When face-centered cubic Ag is calculated with rVV10, the DOS(EF) is 0.282 states/eV per atom, the mean Fermi speed is 13.86 10⁵ m/s, the G_VRH is 26.51 GPa, the polycrystalline Young's modulus (Hill) is 72.63 GPa, the second-order elastic constant C11 is 111.6 GPa and the second-order elastic constant C12 is 83.63 GPa. Measurements on Ag (Fm-3m) find a shear modulus of 28 GPa (single crystal), a Young's modulus of 83 GPa (fcc), a C11 of 124 GPa (A1, single crystal, 298 K, adiabatic) and a C12 of 89.7 GPa (single crystal, 293 K, isothermal).
When Ni (No. 194) (spin polarisation off) is calculated with DFT (LDA), the DOS(EF) is 3.819 states/eV per atom and the mean Fermi speed is 1.248 10⁵ m/s.
When InTlNSb (No. 156) is calculated with PBE+D3(BJ), the DOS(EF) is 0.452 states/eV per atom, the second-order elastic constant C11 is 94.42 GPa, the second-order elastic constant C12 is 50.82 GPa, the second-order elastic constant C13 is 26.86 GPa, the second-order elastic constant C33 is 77.98 GPa and the second-order elastic constant C44 is -7.10 GPa.
When MoIrO6 (P4/mmm) (at 20 GPa) is calculated with rSCAN, the DOS(EF) is 0.295 states/eV per atom.
We ran DFT (PBE) on PtNi₄Zn₅ (No. 12) and found that its DOS(EF) is 0.260 states/eV per atom.
We ran optB88-vdW on Cs2AuSbCl6 (P4/mmm) (at 2 GPa) (remark: doubtful) and found that its DOS(EF) is 0.139 states/eV per atom.
When NbSnC2 (P-4m2) is calculated with PBE+SOC, the DOS(EF) is 0.527 states/eV per atom and the mean Fermi speed is 4.189 10⁵ m/s.
When Ta₂MoHg (No. 225) is calculated with DFT (PBEsol) (remark: doubtful), the DOS(EF) is 0.259 states/eV per atom and the mean Fermi speed is 2.418 10⁵ m/s.
When CaAg5 (P6/mmm) is calculated with DFT (PBEsol), the DOS(EF) is 0.398 states/eV per atom.
We ran DFT (PBEsol) on Zr₄Al₂CO (No. 164) (lattice parameters set to Ti₄Al₂CO values) and found that its DOS(EF) is 0.536 states/eV per atom.
We ran DFT (LDA) on MgCoNi₂C (No. 123) (+1.5% shear deformation between [100] and [001]) and found that its DOS(EF) is 0.680 states/eV per atom, its strain energy is 0.610 meV per atom and its shear stress component is 1.210 GPa.
We ran DFT (LDA) on MnNi₃ (No. 221) (-1.6% (110) biaxial strain) (remark: doubtful) and found that its DOS(EF) is 1.472 states/eV per atom.
When WReO6 (P4/mmm) (at 3 GPa) is calculated with revTPSS, the DOS(EF) is 0.163 states/eV per atom.
When MoS₃ (No. 221) is calculated with DFT (PBE), the DOS(EF) is 0.746 states/eV per atom and the mean Fermi speed is 5.200 10⁵ m/s.
We ran DFT (PBEsol) on a 2D form of MnFeBr₄ (uniaxial strain of +4% in the sheet plane, transverse to the shortest primitive vector) and found that its DOS(EF) is 0.868 states/eV per atom, its spin polarization near the Fermi level is -100 %, its largest single-site spin moment (m_max) is 4.354 Bohr magnetons, its strain energy is 6.159 meV per atom and its in-plane uniaxial stress (+ tensile, − compressive) is 1.208 N/m.
We ran DFT (r2SCAN) on WTiCN (No. 164) (-0.75% (0001) biaxial strain) and found that its DOS(EF) is 0.685 states/eV per atom.